Simulation summary

[r2SCAN+rVV10] amorphous H12Si108 (a-Si:H, 10 at.% H), reaction Si-H + HBr → Si-Br + H2 of one molecule with one Si-H bond, at one 1.49 Å bond picked for a low transition state, with the attacked Si bonded to H at 1.49, Si at 2.37, Si at 2.42 and Si at 2.48 Å, and the leaving H to 1 Si, at the transition state (remark: a learned potential made the glass; other bonds change too; the highest of 3 saddles; a higher saddle may lie on the way; the gap nearly closes, so one determinant may be unreliable): imaginary frequency ωi of the unstable mode in an otherwise rigid glass = 70 1/cm, Si(attacked)–H(leaving) distance = 3.21 Å, internuclear distance r between the attacked silicon and the bromine of the attacking molecule = 3.09 Å, distance between the attacking molecule's bromine and the transferring hydrogen = 3.19 Å, H···H separation (leaving atom to transferred atom) = 0.75 Å
[r2SCAN+rVV10] As2Se3 with an amorphous structure, reaction As-Se + HCl → As-Cl + H-Se of one molecule with one As-Se bond, at one 2.4 Å bond picked as typical, with the attacked As bonded to 3 Se, and the leaving Se to 1 Se and 1 As at an angle of 97° to the bond, at the transition state (remark: a learned potential made the glass; other bonds change too; the highest of 2 saddles): imaginary frequency ωi of the unstable mode in an otherwise rigid glass = 16 1/cm, As(attacked)–Se(leaving) distance = 3.26 Å, internuclear distance r between the attacked arsenic and the chlorine of the attacking molecule = 3.13 Å, distance between the attacking molecule's chlorine and the transferring hydrogen = 3.56 Å, leaving Se–transferred H separation = 1.48 Å